| crystal | case | theory | remark | result |
|---|---|---|---|---|
| 4H-SiC | Ir_i center, net spin moment: 0 μB for charge +3, 1 μB for charge +2 | DD-r2SCAN + one-dimensional multiphonon theory with HSE06 coupling | one charge is never the lowest (negative U); the repulsion is overstated; such values missed their lab check badly, and real capture can be far faster | direct MPE hole capture cross section at room temperature (initial charge +2) 7.5e-23 cm² |
| P42/nmc tetragonal ZrO2, In on 12.5% of cation sites, compensating O vacancies on 3.12% of O sites | 0 GPa, Zr28In4O62 quasirandom supercell, single configuration | DFT (LDA) | not checked against measurements | shortest axis of the pseudocubic unit cell 5.041 Å; second-longest pseudocubic lattice parameter 5.049 Å; longest pseudocubic lattice parameter 5.104 Å |